Crystal & Symmetry & Method & Remark & Result \\
\hline
ordered Al$_{0.5}$In$_{0.5}$Se & Cm & PET-OMAD-S (machine-learned potential) & - & G$_{VRH}$ 25.47 GPa; Young's modulus E in the Hill approximation 65.23 GPa; polycrystalline Poisson's ratio ν (Hill average) 0.281; polycrystalline longitudinal elastic wave velocity v$_{l}$ 3.888 km s⁻¹; transverse sound velocity v$_{t}$ of the polycrystalline aggregate 2.147 km s⁻¹; Debye temperature (elastic) 252.2 K \\
Be1 Cd3 Te5 Zn1 & R3m & PET-OMat-S (machine-learned potential) & - & G$_{VRH}$ 16.29 GPa; Young's modulus E in the Hill approximation 42.80 GPa; c$_{11}$ 58.89 GPa; c$_{12}$ 26.50 GPa; c$_{13}$ 24.61 GPa; c$_{33}$ 77.96 GPa \\
Ta2V3Fe & R-3m & PET-OMat-S (machine-learned potential) & - & G$_{VRH}$ 82.84 GPa; Young's modulus E in the Hill approximation 218.8 GPa; c$_{11}$ 303.9 GPa; c$_{12}$ 141.3 GPa; c$_{13}$ 156.0 GPa; c$_{33}$ 316.1 GPa \\
Pb6 S1 Se5 & C2/m & PBEsol & - & G$_{VRH}$ 30.49 GPa; Young's modulus E in the Hill approximation 77.08 GPa; polycrystalline Poisson's ratio ν (Hill average) 0.264; polycrystalline longitudinal elastic wave velocity v$_{l}$ 3.393 km s⁻¹; transverse sound velocity v$_{t}$ of the polycrystalline aggregate 1.921 km s⁻¹ \\
B6 Mo1 Ti2 & P6/mmm & MACE-MPA-0 (machine-learned potential) & - & G$_{VRH}$ 258.5 GPa; Young's modulus E in the Hill approximation 598.2 GPa; c$_{11}$ 674.3 GPa; c$_{12}$ 96.14 GPa; c$_{13}$ 158.8 GPa; c$_{33}$ 461.3 GPa \\
Co1 Ni3 & R$\bar{3}$m & PET-OMat-S (machine-learned potential) & - & G$_{VRH}$ 97.13 GPa; Young's modulus E in the Hill approximation 250.4 GPa; c$_{11}$ 357.7 GPa; c$_{12}$ 133.5 GPa; c$_{13}$ 103.9 GPa; c$_{33}$ 379.6 GPa \\
As1 In1 O8 Sb1 Y1 & I$\bar{4}$m2 & MACE-MPA-0 (machine-learned potential) & - & G$_{VRH}$ 45.92 GPa; Young's modulus E in the Hill approximation 123.4 GPa; c$_{11}$ 210.4 GPa; c$_{12}$ 66.80 GPa; c$_{13}$ 97.61 GPa; c$_{33}$ 251.3 GPa \\
S2 Se1 Te1 Zn4 & Pm & PET-MAD-S 1.6+D3(BJ) (machine-learned potential) & - & G$_{VRH}$ 29.17 GPa; Young's modulus E in the Hill approximation 76.21 GPa; polycrystalline Poisson's ratio ν (Hill average) 0.306; polycrystalline longitudinal elastic wave velocity v$_{l}$ 4.571 km s⁻¹; transverse sound velocity v$_{t}$ of the polycrystalline aggregate 2.416 km s⁻¹; Debye temperature (elastic) 286.5 K \\
B7 Bi3 P2 Sb2 & R3m & PET-MAD-S 1.6 (machine-learned potential) & - & G$_{VRH}$ 81.05 GPa; Young's modulus E in the Hill approximation 192.0 GPa; c$_{11}$ 213.0 GPa; c$_{12}$ 48.56 GPa; c$_{13}$ 33.29 GPa; c$_{33}$ 257.4 GPa \\
Cl4 Po3 Te1 & Cm & LDA & doubtful: it relaxed to a cell whose proportions differ from the given one's by over 8% & G$_{VRH}$ 13.78 GPa; Young's modulus E in the Hill approximation 34.06 GPa; largest normal-mode wavenumber at the simulation cell's Brillouin-zone center 206.9 cm⁻¹; formation energy referenced to the C2/m phases of PoCl and TeCl -1.722 meV per atom; polycrystalline Poisson's ratio ν (Hill average) 0.235 \\
As1 In6 N2 P3 & P3m1 & PBEsol & - & G$_{VRH}$ 29.97 GPa; Young's modulus E in the Hill approximation 79.27 GPa; c$_{11}$ 114.5 GPa; c$_{12}$ 51.95 GPa; c$_{13}$ 48.28 GPa; c$_{33}$ 145.6 GPa \\
Mg3 S1 Te3 Zn1 & Pmm2 & SevenNet-0 (machine-learned potential) & - & G$_{VRH}$ 14.13 GPa; Young's modulus E in the Hill approximation 37.96 GPa; largest normal-mode wavenumber at the simulation cell's Brillouin-zone center 322.6 cm⁻¹; formation energy referenced to the Pmm2 phases of Mg$_{4}$STe$_{3}$ and Zn$_{4}$STe$_{3}$ -21.15 meV per atom; polycrystalline Poisson's ratio ν (Hill average) 0.343; polycrystalline longitudinal elastic wave velocity v$_{l}$ 3.929 km s⁻¹ \\
In2 Rh1 & I4/mcm & SevenNet-0 (machine-learned potential) & - & G$_{VRH}$ 24.34 GPa; Young's modulus E in the Hill approximation 67.42 GPa; c$_{11}$ 144.7 GPa; c$_{12}$ 86.81 GPa; c$_{13}$ 75.65 GPa; c$_{33}$ 121.8 GPa \\
Al1 N4 Sc1 Y2 & Pmmm & PET-MAD-S 1.6 (machine-learned potential) & - & G$_{VRH}$ 123.4 GPa; Young's modulus E in the Hill approximation 299.2 GPa; polycrystalline Poisson's ratio ν (Hill average) 0.212; polycrystalline longitudinal elastic wave velocity v$_{l}$ 8.178 km s⁻¹; transverse sound velocity v$_{t}$ of the polycrystalline aggregate 4.943 km s⁻¹; Debye temperature (elastic) 699.7 K \\
Bi1 O4 Sc1 & P2/c & PBEsol & - & G$_{VRH}$ 63.50 GPa; Young's modulus E in the Hill approximation 165.8 GPa; largest normal-mode wavenumber at the simulation cell's Brillouin-zone center 649.6 cm⁻¹; polycrystalline Poisson's ratio ν (Hill average) 0.305; polycrystalline longitudinal elastic wave velocity v$_{l}$ 5.688 km s⁻¹; transverse sound velocity v$_{t}$ of the polycrystalline aggregate 3.013 km s⁻¹ \\
Al1 C1 Ta1 Zr1 & P$\bar{3}$m1 & PET-MAD-S 1.6 (machine-learned potential) & - & G$_{VRH}$ 104.7 GPa; Young's modulus E in the Hill approximation 252.7 GPa; relative energy E$_{rel}$ (reference: P63mc structure) 30.12 meV per atom; polycrystalline Poisson's ratio ν (Hill average) 0.207; polycrystalline longitudinal elastic wave velocity v$_{l}$ 5.875 km s⁻¹; transverse sound velocity v$_{t}$ of the polycrystalline aggregate 3.571 km s⁻¹ \\
Cd2 Mg1 S1 Se1 Te1 & Cm & PET-OMat-S+D3(BJ) (machine-learned potential) & - & G$_{VRH}$ 13.59 GPa; Young's modulus E in the Hill approximation 37.24 GPa; polycrystalline Poisson's ratio ν (Hill average) 0.371; polycrystalline longitudinal elastic wave velocity v$_{l}$ 3.733 km s⁻¹; transverse sound velocity v$_{t}$ of the polycrystalline aggregate 1.692 km s⁻¹; Debye temperature (elastic) 186.1 K \\
Ba1 Ga1 Si1 Sr1 Zn2 & P3m1 & PBEsol & - & G$_{VRH}$ 24.45 GPa; Young's modulus E in the Hill approximation 62.20 GPa; c$_{11}$ 86.26 GPa; c$_{12}$ 39.34 GPa; c$_{13}$ 26.80 GPa; c$_{33}$ 61.08 GPa \\
ZrAsP & P4/nmm & PET-OMat-S (machine-learned potential) & - & G$_{VRH}$ 53.59 GPa; Young's modulus E in the Hill approximation 138.4 GPa; c$_{11}$ 176.7 GPa; c$_{12}$ 78.73 GPa; c$_{13}$ 61.04 GPa; c$_{33}$ 244.6 GPa \\
ordered Mg$_{0.8}$Cd$_{0.2}$Te & I$\bar{4}$m2 & PET-OMAD-S (machine-learned potential) & - & G$_{VRH}$ 10.06 GPa; Young's modulus E in the Hill approximation 27.79 GPa; c$_{11}$ 56.44 GPa; c$_{12}$ 26.96 GPa; c$_{13}$ 35.30 GPa; c$_{33}$ 45.27 GPa \\
ordered Ge$_{0.5}$Si$_{0.5}$O$_{2}$ & Cmmm & PBEsol & - & G$_{VRH}$ 166.1 GPa; Young's modulus E in the Hill approximation 411.5 GPa; polycrystalline Poisson's ratio ν (Hill average) 0.238; polycrystalline longitudinal elastic wave velocity v$_{l}$ 9.566 km s⁻¹; transverse sound velocity v$_{t}$ of the polycrystalline aggregate 5.607 km s⁻¹ \\
Al2 Ga1 In2 N5 & R3m & SevenNet-0 (machine-learned potential) & - & G$_{VRH}$ 75.07 GPa; Young's modulus E in the Hill approximation 195.1 GPa; c$_{11}$ 279.2 GPa; c$_{12}$ 108.3 GPa; c$_{13}$ 88.57 GPa; c$_{33}$ 332.9 GPa \\
Au1 In1 Y2 & P4/mmm & PET-OMAD-S (machine-learned potential) & - & G$_{VRH}$ 28.54 GPa; Young's modulus E in the Hill approximation 75.43 GPa; c$_{11}$ 95.56 GPa; c$_{12}$ 59.19 GPa; c$_{13}$ 59.32 GPa; c$_{33}$ 87.96 GPa \\
Ba2 Mn1 O6 Zr1 & Fm$\bar{3}$m & PBEsol & not the ground state & G$_{VRH}$ 107.8 GPa; Young's modulus E in the Hill approximation 268.1 GPa; c$_{11}$ 324.2 GPa; c$_{12}$ 98.94 GPa; c$_{44}$ 104.8 GPa; largest single-site spin moment (m$_{max}$) 2.479 Bohr magnetons \\
Br4 Cl2 In1 Li2 Rb1 & P$\bar{1}$ & PBEsol & - & G$_{VRH}$ 7.00 GPa; Young's modulus E in the Hill approximation 18.01 GPa; largest normal-mode wavenumber at the simulation cell's Brillouin-zone center 296.7 cm⁻¹; formation energy referenced to the R$\bar{3}$ phases of RbLi$_{2}$InCl$_{6}$ and RbLi$_{2}$InBr$_{6}$ 0.041 meV per atom; polycrystalline Poisson's ratio ν (Hill average) 0.286; polycrystalline longitudinal elastic wave velocity v$_{l}$ 2.654 km s⁻¹ \\
Be1 Cs2 K2 Sb2 & R$\bar{3}$m & PET-MAD-S 1.6 (machine-learned potential) & - & G$_{VRH}$ 3.32 GPa; Young's modulus E in the Hill approximation 9.11 GPa; c$_{11}$ 17.99 GPa; c$_{12}$ 8.27 GPa; c$_{13}$ 6.44 GPa; c$_{33}$ 27.34 GPa \\
Mg2Zr2Hg & I4/mmm & PET-OMat-S (machine-learned potential) & - & G$_{VRH}$ 25.69 GPa; Young's modulus E in the Hill approximation 68.40 GPa; c$_{11}$ 79.50 GPa; c$_{12}$ 53.81 GPa; c$_{13}$ 64.53 GPa; c$_{33}$ 92.92 GPa \\
CdHg5Se2Te4 & Cm & MACE-MPA-0 (machine-learned potential) & - & G$_{VRH}$ 13.77 GPa; Young's modulus E in the Hill approximation 36.69 GPa; polycrystalline Poisson's ratio ν (Hill average) 0.333; polycrystalline longitudinal elastic wave velocity v$_{l}$ 2.787 km s⁻¹; transverse sound velocity v$_{t}$ of the polycrystalline aggregate 1.396 km s⁻¹; Debye temperature (elastic) 142.6 K \\
Na2YAuI5Br & P1 & PET-OMat-S (machine-learned potential) & - & G$_{VRH}$ 3.51 GPa; Young's modulus E in the Hill approximation 9.47 GPa; polycrystalline Poisson's ratio ν (Hill average) 0.350; polycrystalline longitudinal elastic wave velocity v$_{l}$ 1.858 km s⁻¹; transverse sound velocity v$_{t}$ of the polycrystalline aggregate 0.892 km s⁻¹; Debye temperature (elastic) 87.73 K \\
Au1 Cu1 Sc1 & Cmcm & PET-OMat-S (machine-learned potential) & - & G$_{VRH}$ 36.77 GPa; Young's modulus E in the Hill approximation 98.88 GPa; polycrystalline Poisson's ratio ν (Hill average) 0.344; polycrystalline longitudinal elastic wave velocity v$_{l}$ 4.013 km s⁻¹; transverse sound velocity v$_{t}$ of the polycrystalline aggregate 1.954 km s⁻¹; Debye temperature (elastic) 251.5 K \\
La3 O1 Y1 & Pm$\bar{3}$m & HSE06 & - & G$_{VRH}$ 27.75 GPa; Young's modulus E in the Hill approximation 70.86 GPa; c$_{11}$ 75.73 GPa; c$_{12}$ 41.42 GPa; c$_{44}$ 38.31 GPa; polycrystalline Poisson's ratio ν (Hill average) 0.277 \\
In1 Mg2 & Pmmn & MACE-MPA-0 (machine-learned potential) & - & G$_{VRH}$ 14.58 GPa; Young's modulus E in the Hill approximation 38.64 GPa; polycrystalline Poisson's ratio ν (Hill average) 0.325; polycrystalline longitudinal elastic wave velocity v$_{l}$ 3.804 km s⁻¹; transverse sound velocity v$_{t}$ of the polycrystalline aggregate 1.936 km s⁻¹; Debye temperature (elastic) 226.3 K \\